ordered Cd0.8Zn0.2Se in #119
functional: r²SCAN
mean atomic volume: 27.6 Å³/atom

WHfN2 in #187, [0001], [11-20] shear strain component = +4.5%
functional: LDA
D(E) averaged from about 0.2 eV below to about 0.2 eV above EF: 0.202 states/eV per atom
mean magnitude of the group velocity on the Fermi surface: 2.836 10⁵ m/s
strain energy: 14.54 meV per atom
shear stress component: 9.665 GPa

Na3W4O12 in Im-3m
functional: PET-OMAD-S (machine-learned potential)
mean atomic volume: 12.1 Å³/atom

PbAl2SrO6 in #123
functional: SevenNet-l3i5 (machine-learned potential)
B0: 161 GPa